First-principles data

hydroxylated (0001) surface of α-Al₂O₃ with a bridging OH density of 15.3 nm⁻², N atom (in C4H12N2Sb; bonded to 2 C and Sb; accepting an H bond from O; one of 2 alike) of the adsorbed product of the step O-H* + Sb(NMe2)3 → O-Sb(NMe2)2* + HNMe2, coverage 0.73 per nm²
functional: r2SCAN ΔSCF on r2SCAN+rVV10 geometries
remark: not checked against measurements; the product may have lower forms; less sure, as electrons probably drifted into a level that the hole pulls down
core-level N 1s binding-energy shift (relative to N bonded to 2 C and Sb in gaseous Sb(NMe2)3): -0.76 eV
final-state (screening) part of the N 1s shift (relative to N bonded to 2 C and Sb in gaseous Sb(NMe2)3): -0.72 eV

GaN, Be at the Ga position paired with As at the N position, charge +1, atom: N with 1 Be at 1.74 Å, 2 Ga at 2.02 Å and 1 As at 2.22 Å, 1.7 Å from the defect
functional: HSE06 ΔSCF on r2SCAN geometries
remark: such values missed their lab check
N 1s core-electron binding energy shift (ΔCEBE) relative to the pristine lattice: 1.04 eV

h-BN in P6₃/mmc, #194, Mg at the B position paired with Mg at the B position, at the measured lattice, charge 0, atom: N with 1 B at 1.46 Å, 1 N at 1.57 Å and 2 Mg at 2.03 to 2.08 Å, 1.0 Å from the defect
functional: r2SCAN ΔSCF
remark: such values missed their lab check
N 1s core-electron binding energy shift (ΔCEBE) relative to the pristine lattice: 0.00 eV
initial-state contribution to the N 1s core-level shift relative to the perfect crystal: 0.53 eV
core-hole screening component of the nitrogen 1s XPS chemical shift vs. the defect-free crystal: -0.53 eV

Si₃N₄ on polar Al₀.₂₅Ga₀.₇₅N surfaces, N atom (bonded to 2 Si at 1.74 to 1.75 Å and 1 Al at 1.90 Å; 0.0 Å from the defect's centre; 1.1 Å into the amorphous Si3N4 from the interface at the metal face (0001) of Al0.25Ga0.75N) at an N dangling bond (backed by two Si and one Al) (charge -1; 1.1 Å into the amorphous Si3N4 from the interface at the metal face (0001) of Al0.25Ga0.75N) in a stack
functional: HSE06 ΔSCF
remark: atoms' shifts narrowly missed their lab check; one small model of the interface
ΔBE (N 1s, same atom, with defect minus without): -2.66 eV